the BaPtIn$_2$(041) surface in Cmcm, no. 63 was studied in r2SCAN, where its E$_{vac}$ − E$_F$ equals 3.11 eV.
The (001) surface of Ta17Zn5 in P2/m was studied in r2SCAN, where its E$_{vac}$ − E$_F$ equals 4.35 eV.